Within HSE06@PBE, ordered Mg₀.₇₅Zn₀.₂₅O in Pm3̄m, cubic (at 10 GPa) is found to have a theoretical smallest direct gap of 5.710 eV.